{"compound": "Cd4S3Te", "space_group": "Cm", "method": "BLYP", "average electron effective mass [m0]": 0.10}
{"compound": "Sr2Ag3ZnAl4 intermetallic", "space_group": "#21", "system": "In dopant on an Ag site (4-fold site), 1 in 9", "method": "PET-OMat-S (machine-learned potential)", "energy of substitution [eV]": -0.10}
{"compound": "Co4PtNi4 intermetallic", "space_group": "#139", "system": "(110)-oriented surface, 10.6 Å film", "method": "DFT-r2SCAN", "slab thickness between the outermost nuclei [Å]": 8.896}
{"compound": "TiNb2Ga2", "space_group": "P4/mbm", "method": "DFT-HSE06", "DOS within ~0.4 eV of EF [states/eV per atom]": 0.559}
{"compound": "ordered In0.25Ga0.75", "system": "(100) slab, about 8 Å thick ({110} on the underlying tetragonal axes), with Sn for the outermost Ga", "method": "HISS", "DOS within ~0.2 eV of EF [states/eV per atom]": 0.389}
{"compound": "Sn2TeS6", "space_group": "P-31m", "system": "sheet, 4 layers", "method": "r2SCAN+D3(BJ)", "remark": "doubtful: the cell may not be fully relaxed", "energy of cleavage [J/m²]": 0.30}
{"compound": "ordered In0.5Al0.5B2N3", "space_group": "#156", "system": "Ge dopant on a B site (site 1 of 4), 25% Ge", "method": "DFT-HSE06", "remark": "doubtful", "net spin magnetic moment per cell [μ_B]": 0.250, "largest single-site spin moment (m_max) [μ_B]": 0.071}
{"compound": "titanium trialuminide", "space_group": "#139", "method": "r2SCAN+D3(BJ)", "DOS within ~0.4 eV of EF [states/eV per atom]": 0.350}